Calculated properties

When CuGeSiP3 in Cm, monoclinic is calculated with DFT (LDA), the volume is 17.9 Å³/atom.
We ran HSE06+D3 on SbO2(CH4N2)(CH5PO3N2)3(OH) in P1, triclinic and found that its volume is 9.2 Å³/atom.
We ran DFT-r2SCAN on LaNiRhIn in Pmma and found that its volume is 20.4 Å³/atom.
When lithium tetrabromopalladate(II) (Li2PdBr4) in C2/m, monoclinic is calculated with r²SCAN+rVV10, the volume is 23.1 Å³/atom.
When Ag2SnTe2Se in Cmc2_1, orthorhombic is calculated with DFT-r2SCAN, the volume is 31.6 Å³/atom.
When KBa2Pd in P-3m1, trigonal is calculated with r²SCAN+rVV10, the volume is 52.0 Å³/atom.
We ran r²SCAN+rVV10 on In2AlN3 in I-4m2, tetragonal and found that its volume is 13.6 Å³/atom.
When Sr4Mg3Al5 in P63/mmc is calculated with r²SCAN+rVV10, the volume is 26.0 Å³/atom.
When RhAsO4 in I4_1md, tetragonal is calculated with DFT-r2SCAN, the volume is 10.0 Å³/atom.
When Cr4GaAlC2 in P-6m2, hexagonal is calculated with DFT-r2SCAN, the volume is 11.3 Å³/atom.
We ran DFT-r2SCAN on Ti6ZnSb in P-6m2 and found that its volume is 16.9 Å³/atom.
We ran DFT-HSE06 on Mg2BN2Br in C2/c, monoclinic and found that its volume is 15.4 Å³/atom.
We ran DFT-r2SCAN on Cr3Al in Pm-3n, cubic and found that its volume is 14.5 Å³/atom.
When Zn2InSbO6 in R3, rhombohedral is calculated with r²SCAN+rVV10, the volume is 11.2 Å³/atom.
We ran DFT-r2SCAN on Th2Tl in I4/mcm, tetragonal and found that its volume is 31.2 Å³/atom.
We ran DFT-r2SCAN on CaSb2S2F4 in I4/mmm, tetragonal and found that its volume is 15.7 Å³/atom.